Relaxed structures from a DFT study of Ga on P's site at the In core of the 30° Shockley partial in InP (F-43m)

They can include metastable forms and reference structures, such as a clean host or a free molecule. Learned potentials proposed many of the starting structures, and made any amorphous part.

The defect in the dipole's cell (GaIn288P287), relaxed in r2SCAN:
576
Lattice="22.3452 -20.4671 0.9988 21.172 20.4671 -0.9253 0 0 16.707" pbc="T T T"
P 13.006 9.781 -0.405
In 15.431 10.635 -0.286
In 29.905 10.643 -0.334
P 15.456 13.196 -0.28
P 17.898 6.384 -0.226
P 25.143 6.372 -0.18
In 20.316 7.228 -0.185
In 27.547 7.223 -0.23
P 20.283 9.783 -0.212
P 27.511 9.778 -0.249
In 22.696 10.628 -0.202
P 22.695 13.184 -0.175
In 25.1 14.033 -0.204
In 17.875 14.061 -0.202
P 22.812 2.965 -0.092
In 17.974 3.834 -0.149
In 25.217 3.816 -0.104
P 17.936 16.623 -0.137
P 25.125 16.588 -0.129
In 20.364 17.478 -0.091
In 15.864 0.442 0.037
In 22.944 0.413 0.042
P 13.525 -0.479 0.138
In 13.547 -3.033 0.289
In 27.98 -2.996 0.256
P 30.522 -7.237 0.394
P 32.967 -3.752 0.386
In 11.173 -6.565 0.48
In 32.944 -6.334 0.482
P 11.224 -4.049 0.488
P 8.734 -7.282 0.618
In 6.342 -3.01 0.73
In 35.417 -2.908 0.784
P 6.392 -0.447 0.864
P 42.893 -0.426 1.044
In 4.058 0.467 0.976
In 40.471 0.425 1.057
P 35.583 -0.363 1.186
P 4.409 3.001 1.232
In 6.86 3.831 1.296
P 6.921 6.387 1.415
In 35.912 3.916 1.514
P 9.976 -0.638 1.625
P 35.961 6.463 1.559
In 9.359 7.203 1.614
P 11.895 2.919 1.714
P 33.513 3.136 1.73
P 31.124 9.854 1.749
In 11.794 10.669 1.662
In 14.305 3.824 1.845
P 14.246 6.379 1.764
In 16.67 7.228 1.849
In 31.133 7.315 1.752
P 16.653 9.785 1.811
In 26.311 10.625 1.849
In 28.817 3.834 1.945
P 21.528 6.375 1.912
P 28.758 6.393 1.858
In 23.94 7.221 1.911
P 23.904 9.777 1.885
In 19.069 10.641 1.869
P 19.082 13.201 1.89
P 26.302 13.181 1.871
In 21.497 14.05 1.917
P 19.191 2.973 1.962
P 26.423 2.968 1.994
In 21.604 3.82 1.989
P 21.553 16.609 1.993
In 23.965 17.471 1.979
P 31.243 -0.455 2.053
P 24.16 -0.446 2.142
In 12.245 0.409 2.14
In 19.358 0.425 2.146
In 26.552 0.414 2.138
In 21.924 -16.624 2.224
P 16.954 -0.425 2.188
P 19.515 -17.486 2.263
P 21.999 -14.064 2.32
In 24.415 -13.214 2.331
In 21.99 -6.393 2.34
P 21.923 -3.839 2.268
In 17.102 -2.978 2.298
In 24.336 -2.997 2.283
In 33.502 0.651 2.331
In 17.198 -13.184 2.387
P 24.44 -10.655 2.366
P 17.198 -10.63 2.419
In 19.607 -9.79 2.369
In 26.861 -9.813 2.414
P 26.85 -7.254 2.387
P 19.578 -7.235 2.355
In 14.749 -6.398 2.444
P 14.707 -3.843 2.405
P 29.224 -3.848 2.37
In 31.643 -2.961 2.41
In 29.273 -6.405 2.464
In 9.958 -3.103 2.471
P 31.726 -10.69 2.56
In 12.372 -9.809 2.567
P 12.353 -7.26 2.606
P 34.16 -7.223 2.598
In 7.53 -6.441 2.717
In 36.594 -6.393 2.795
P 7.556 -3.889 2.769
In 7.825 0.429 2.793
P 36.649 -3.832 2.862
In 39.095 -3.002 2.973
P 2.949 -0.435 3.072
In 0.551 0.435 3.105
P 39.358 -0.452 3.174
In 36.969 0.384 3.245
P 8.137 2.928 3.368
P 37.094 2.966 3.548
In 10.593 3.724 3.74
P 10.585 6.307 3.725
In 34.769 7.283 3.667
P 32.346 6.512 3.825
In 13.001 7.211 3.832
P 13.004 9.784 3.77
In 32.386 3.982 3.861
P 17.89 6.37 3.948
P 27.522 9.791 3.932
In 15.43 10.636 3.887
In 29.923 10.657 3.857
P 15.452 13.198 3.896
P 15.529 2.968 3.97
P 30.042 2.965 4.011
In 17.957 3.815 4.031
P 25.154 6.377 4.001
In 20.307 7.226 3.99
In 27.559 7.235 3.952
P 20.282 9.784 3.96
In 22.696 10.636 3.972
P 22.707 13.196 3.996
In 17.875 14.046 3.985
In 25.117 14.053 3.969
P 25.181 16.615 4.041
P 22.824 2.97 4.088
In 25.228 3.82 4.08
P 17.938 16.604 4.069
In 20.358 17.465 4.095
P 27.743 -0.455 4.247
P 20.593 -0.435 4.226
In 15.663 0.424 4.237
In 22.989 0.419 4.232
In 30.134 0.387 4.197
P 23.124 -17.476 4.308
In 25.545 -16.615 4.322
In 18.313 -16.625 4.363
P 25.625 -14.058 4.423
In 20.794 -13.207 4.415
P 23.205 -7.243 4.434
In 18.375 -6.391 4.446
P 18.317 -3.837 4.38
P 25.563 -3.848 4.388
In 20.719 -2.988 4.352
In 27.985 -3.002 4.438
P 13.222 -0.435 4.366
P 18.386 -14.061 4.458
In 28.05 -13.212 4.494
P 28.089 -10.65 4.514
P 20.81 -10.647 4.454
In 15.999 -9.793 4.52
In 23.224 -9.801 4.451
P 15.972 -7.242 4.514
In 25.625 -6.405 4.464
P 32.986 -3.735 4.549
In 13.472 -2.985 4.471
P 13.597 -10.643 4.622
In 30.517 -9.801 4.628
P 30.531 -7.228 4.569
In 11.108 -6.355 4.668
In 32.952 -6.319 4.659
P 11.053 -3.764 4.683
P 8.728 -7.257 4.802
In 6.425 -3 4.895
In 35.463 -2.979 4.973
P 6.731 -0.441 4.981
In 4.284 0.427 5.106
In 33.612 0.642 5.138
P 42.883 -0.442 5.252
In 40.495 0.432 5.306
P 35.87 -0.479 5.386
P 4.444 2.981 5.391
In 6.881 3.814 5.451
P 6.932 6.376 5.576
In 35.965 3.902 5.664
P 35.979 6.451 5.734
In 9.363 7.203 5.782
In 11.793 10.671 5.837
P 11.841 2.884 5.92
P 33.588 3.085 5.907
P 14.23 6.354 5.942
In 31.156 7.267 5.948
P 31.131 9.818 5.931
In 14.273 3.791 6.032
P 28.766 6.38 6.034
In 16.658 7.209 6.021
P 16.65 9.767 5.979
In 19.067 10.627 6.045
In 26.303 10.624 6.023
P 19.192 2.975 6.135
In 28.842 3.82 6.089
P 21.524 6.379 6.085
In 23.935 7.224 6.082
P 23.896 9.78 6.06
P 19.089 13.186 6.068
P 26.29 13.178 6.053
In 21.502 14.045 6.09
In 23.975 17.475 6.14
P 26.442 2.964 6.173
In 21.603 3.824 6.16
P 21.565 16.603 6.166
P 16.969 -0.436 6.284
P 24.193 -0.438 6.34
P 31.512 -0.382 6.258
In 19.364 0.426 6.28
In 26.599 0.411 6.347
P 19.512 -17.476 6.442
In 21.921 -16.614 6.402
P 21.999 -14.055 6.498
In 24.413 -13.199 6.508
P 24.445 -10.641 6.542
In 19.611 -9.788 6.549
P 19.581 -7.232 6.539
In 21.993 -6.391 6.519
P 14.706 -3.855 6.53
P 21.928 -3.835 6.453
P 29.268 -3.819 6.541
In 17.099 -2.987 6.454
In 24.342 -2.992 6.462
In 17.209 -13.184 6.562
P 17.202 -10.63 6.603
In 26.868 -9.798 6.593
P 26.866 -7.237 6.562
In 14.753 -6.409 6.6
In 29.292 -6.382 6.639
In 31.697 -2.918 6.591
In 12.101 0.401 6.56
P 31.727 -10.69 6.734
In 12.368 -9.818 6.702
P 12.353 -7.271 6.695
P 34.158 -7.222 6.776
In 7.518 -6.448 6.906
In 9.919 -3.1 6.91
In 36.598 -6.414 6.989
P 7.52 -3.901 6.99
P 36.656 -3.859 7.071
In 39.088 -2.989 7.166
P 3.016 -0.431 7.164
In 0.625 0.438 7.232
In 7.673 0.443 7.219
P 39.332 -0.434 7.401
In 36.943 0.471 7.484
P 8.087 2.961 7.569
P 9.927 -0.627 7.734
P 37.113 3.02 7.744
In 34.764 7.29 7.834
In 10.557 3.738 7.936
P 10.572 6.315 7.902
P 13.004 9.775 7.941
In 32.427 3.826 8.049
P 32.38 6.399 8.006
In 12.995 7.206 8.007
In 29.905 10.64 8.019
P 15.555 2.974 8.143
P 17.893 6.386 8.126
In 27.547 7.22 8.118
P 20.278 9.785 8.142
P 27.509 9.776 8.103
In 15.436 10.609 8.061
P 15.47 13.162 8.068
In 25.095 14.037 8.15
P 30.039 2.982 8.195
In 17.968 3.836 8.203
In 25.221 3.819 8.243
P 25.141 6.374 8.173
In 20.31 7.23 8.167
In 22.69 10.632 8.151
P 22.689 13.188 8.18
In 17.883 14.041 8.158
P 17.954 16.599 8.243
P 25.12 16.592 8.226
P 22.815 2.968 8.26
In 20.378 17.467 8.272
P 20.545 -0.43 8.402
P 27.891 -0.429 8.419
In 15.857 0.442 8.389
In 22.952 0.414 8.397
In 30.321 0.443 8.365
P 23.143 -17.472 8.472
In 25.563 -16.614 8.479
In 20.703 -2.983 8.527
P 13.519 -0.48 8.49
In 18.343 -16.611 8.556
P 25.633 -14.057 8.587
P 18.398 -14.05 8.639
In 20.804 -13.199 8.597
P 20.819 -10.64 8.632
In 23.233 -9.794 8.63
P 23.217 -7.236 8.61
In 18.361 -6.386 8.623
In 25.636 -6.392 8.638
P 18.295 -3.829 8.558
P 25.584 -3.834 8.559
In 13.544 -3.035 8.642
In 28.006 -2.985 8.601
In 28.061 -13.224 8.66
P 28.091 -10.658 8.687
In 15.983 -9.79 8.696
P 15.952 -7.233 8.694
P 30.53 -7.232 8.746
P 32.984 -3.74 8.741
P 13.571 -10.622 8.795
In 30.517 -9.806 8.804
In 11.169 -6.565 8.833
In 32.951 -6.324 8.841
P 11.22 -4.05 8.841
P 8.731 -7.285 8.971
In 6.337 -3.006 9.084
In 35.456 -2.958 9.161
P 6.388 -0.443 9.218
In 4.052 0.467 9.332
P 43 -0.445 9.408
In 40.616 0.431 9.448
P 35.76 -0.429 9.527
P 4.403 3.001 9.583
In 6.855 3.826 9.648
P 6.917 6.381 9.768
In 35.965 3.917 9.869
P 35.975 6.463 9.902
P 9.971 -0.637 9.977
In 9.356 7.193 9.966
In 11.789 10.65 10.011
P 11.891 2.918 10.067
P 14.243 6.378 10.116
In 31.152 7.28 10.07
P 31.13 9.827 10.088
P 33.602 3.029 10.171
In 14.302 3.823 10.198
P 28.764 6.389 10.201
In 16.668 7.225 10.205
P 16.649 9.78 10.171
P 23.898 9.78 10.237
In 19.067 10.636 10.229
In 26.305 10.627 10.197
P 26.298 13.183 10.223
P 19.184 2.975 10.312
P 26.431 2.965 10.336
In 21.597 3.824 10.334
In 28.823 3.831 10.272
P 21.522 6.378 10.263
In 23.933 7.225 10.258
P 19.081 13.194 10.256
In 21.495 14.047 10.278
In 23.965 17.469 10.341
P 21.554 16.605 10.363
P 16.948 -0.426 10.538
P 24.195 -0.439 10.481
P 31.48 -0.423 10.533
In 12.241 0.408 10.493
In 19.349 0.427 10.493
In 26.601 0.411 10.458
P 19.548 -17.475 10.621
In 21.949 -16.614 10.578
P 21.932 -3.833 10.618
In 17.1 -2.979 10.65
In 24.347 -2.992 10.631
P 22.012 -14.055 10.675
In 17.211 -13.18 10.738
In 24.425 -13.208 10.683
P 24.445 -10.648 10.719
In 19.612 -9.785 10.721
P 19.583 -7.23 10.706
P 26.855 -7.246 10.738
In 21.996 -6.388 10.69
P 29.237 -3.837 10.717
P 17.203 -10.626 10.771
In 26.865 -9.807 10.766
In 14.748 -6.401 10.794
In 29.279 -6.401 10.813
P 14.705 -3.845 10.756
In 9.956 -3.101 10.824
In 31.666 -2.981 10.79
P 31.72 -10.702 10.913
In 12.37 -9.813 10.914
In 33.831 0.557 10.906
P 12.351 -7.264 10.957
P 34.153 -7.249 10.95
In 7.526 -6.436 11.066
In 36.598 -6.447 11.143
P 7.553 -3.885 11.121
In 7.819 0.428 11.149
P 36.645 -3.913 11.226
In 39.069 -3.023 11.335
P 2.967 -0.439 11.442
P 39.473 -0.48 11.516
In 0.574 0.433 11.495
In 37.15 0.46 11.572
P 8.133 2.926 11.722
P 37.172 3.034 11.899
In 34.774 7.283 12.008
In 10.591 3.72 12.095
P 10.582 6.302 12.079
P 13.002 9.776 12.124
In 32.358 3.983 12.179
P 32.348 6.511 12.166
In 12.999 7.206 12.187
In 29.921 10.658 12.186
P 15.527 2.969 12.324
P 17.888 6.372 12.306
P 25.15 6.379 12.345
In 20.306 7.224 12.346
In 27.552 7.239 12.287
P 20.282 9.782 12.318
P 27.521 9.794 12.276
In 15.427 10.63 12.251
In 22.695 10.634 12.328
P 15.446 13.188 12.265
In 17.865 14.048 12.346
In 25.117 14.051 12.325
P 22.816 2.97 12.43
P 30.019 2.985 12.364
In 17.955 3.816 12.386
In 25.217 3.823 12.412
P 22.708 13.193 12.355
P 17.922 16.606 12.436
P 25.184 16.612 12.4
In 30.136 0.421 12.529
In 20.344 17.465 12.457
P 27.759 -0.453 12.586
P 20.586 -0.436 12.566
In 15.661 0.425 12.59
In 22.98 0.419 12.554
P 23.128 -17.476 12.671
In 18.376 -16.574 12.725
In 25.547 -16.62 12.681
P 18.317 -3.837 12.731
P 25.567 -3.843 12.739
In 20.72 -2.988 12.701
P 13.221 -0.435 12.718
P 25.621 -14.064 12.778
P 18.412 -14.021 12.816
In 20.818 -13.185 12.771
In 28.044 -13.226 12.848
P 20.82 -10.629 12.808
In 23.234 -9.791 12.804
P 23.209 -7.234 12.787
In 18.376 -6.39 12.797
In 25.629 -6.399 12.816
In 13.472 -2.986 12.823
In 27.991 -3.003 12.785
P 28.071 -10.668 12.867
In 15.999 -9.791 12.871
P 30.489 -7.273 12.924
P 15.972 -7.24 12.866
P 32.904 -3.852 12.91
P 13.597 -10.643 12.969
In 30.497 -9.835 12.983
In 11.108 -6.356 13.018
In 32.909 -6.403 13.016
P 11.053 -3.765 13.034
P 8.728 -7.256 13.145
In 6.427 -3.001 13.252
In 35.336 -2.998 13.251
P 6.735 -0.442 13.342
Ga 35.594 -0.456 13.388
In 4.288 0.424 13.476
P 42.868 -0.442 13.628
In 40.472 0.428 13.698
P 4.444 2.978 13.752
In 6.882 3.811 13.808
P 6.93 6.372 13.932
In 35.977 3.922 14.012
P 35.973 6.471 14.084
In 9.362 7.196 14.138
In 33.494 0.739 14.151
In 11.792 10.658 14.195
P 11.842 2.884 14.275
P 33.531 3.24 14.299
P 14.231 6.355 14.299
In 31.134 7.305 14.268
P 16.648 9.772 14.345
P 31.124 9.847 14.268
In 14.275 3.792 14.388
In 28.799 3.845 14.435
P 21.527 6.375 14.439
P 28.752 6.4 14.376
In 16.658 7.213 14.382
In 23.938 7.22 14.434
P 23.9 9.776 14.413
In 19.067 10.63 14.403
In 26.307 10.621 14.374
P 19.086 13.188 14.425
P 26.294 13.175 14.406
In 21.5 14.045 14.447
P 19.193 2.974 14.487
P 26.411 2.969 14.511
In 21.605 3.821 14.511
P 21.563 16.604 14.522
In 23.974 17.474 14.496
P 16.971 -0.435 14.636
In 19.367 0.425 14.628
P 24.148 -0.447 14.669
P 31.326 -0.417 14.672
In 26.537 0.415 14.651
P 19.52 -17.476 14.809
In 21.927 -16.615 14.768
P 21.923 -3.838 14.804
In 17.1 -2.986 14.806
In 24.336 -2.998 14.813
P 22.002 -14.055 14.856
In 17.208 -13.171 14.916
In 24.414 -13.202 14.865
P 24.441 -10.644 14.897
In 19.611 -9.784 14.903
In 26.863 -9.805 14.949
P 19.579 -7.23 14.892
P 26.853 -7.245 14.919
In 21.992 -6.392 14.872
P 14.707 -3.853 14.883
P 29.24 -3.83 14.904
In 31.675 -2.964 14.95
In 12.105 0.402 14.915
P 17.201 -10.619 14.957
P 12.355 -7.269 15.046
In 14.755 -6.407 14.953
In 29.277 -6.395 14.996
P 31.724 -10.7 15.089
In 12.371 -9.816 15.052
P 34.152 -7.241 15.132
In 7.522 -6.452 15.255
In 36.581 -6.383 15.34
P 7.525 -3.905 15.342
In 9.923 -3.101 15.264
P 36.597 -3.827 15.392
In 39.025 -2.969 15.505
P 3 -0.431 15.528
In 0.603 0.433 15.607
In 7.68 0.444 15.575
P 39.122 -0.397 15.709
In 36.666 0.553 15.721
P 8.091 2.962 15.925
P 9.933 -0.629 16.089
P 37.088 3.057 16.113
In 34.761 7.3 16.192
In 10.561 3.74 16.292
P 10.575 6.317 16.259
In 32.319 3.986 16.403
P 32.337 6.52 16.355
In 12.997 7.211 16.365
P 15.56 2.974 16.498
P 29.979 3.01 16.535
In 30.08 0.46 16.697
P 23.142 -17.478 16.838
In 25.561 -16.616 16.839
P 27.718 -0.45 16.754
P 20.539 -0.433 16.755
In 18.327 -16.602 16.906
P 25.631 -14.06 16.945
In 20.798 -13.2 16.95
P 18.293 -3.829 16.911
P 25.562 -3.847 16.917
In 20.702 -2.984 16.88
P 18.389 -14.043 16.992
In 28.059 -13.226 17.015
P 28.088 -10.661 17.042
P 20.814 -10.642 16.986
In 23.227 -9.799 16.985
P 15.952 -7.228 17.049
P 23.206 -7.243 16.965
In 18.361 -6.385 16.978
In 25.624 -6.403 16.995
In 15.983 -9.783 17.052
P 13.571 -10.612 17.15
In 30.514 -9.81 17.156
